Computed values

Within r²SCAN with HSE06 band edges, O-site P in tetragonal PTO [P4mm, No. 99] (at the 2c position, 2 × Ti at ⟨d⟩ = 1.97 Å) (remark: such peaks were too low in GaN; this method missed its lab check on levels) is found to have an E$_{em}$ (radiative e⁻ capture, initial charge 0) of 1.11 eV. Within r²SCAN with HSE06 band edges, a Mg interstitial in ordered In$_{0.25}$Al$_{0.75}$As [P-43m, No. 215] (ordered phase of the alloy) (remark: a lower state may be missing; the guest may have taken a host atom's site; such peaks were too low in GaN) is found to have a luminescence band maximum for radiative capture of a hole by the defect with charge 0 of 0.67 eV. Within r²SCAN with HSE06 band edges, Mg-site Nb in ordered Mg$_{0.25}$Zn$_{0.75}$Se [P-43m, No. 215] (ordered phase of the alloy) (remark: such peaks were too low in GaN) is found to have an E$_{em}$ (radiative e⁻ capture, initial charge +2) of 1.62 eV. Within r²SCAN+rVV10 with HSE06 band edges + a polaron self-interaction correction, O-site Br in α-molybdenum(VI) oxide (at the 4c position, 1 × Mo at ⟨d⟩ = 1.67 Å) (remark: a lower state may be missing; such peaks were too low in GaN; this method missed its lab check on levels) is found to have a luminescence band maximum for radiative capture of a hole by the defect with charge 0 of 1.64 eV.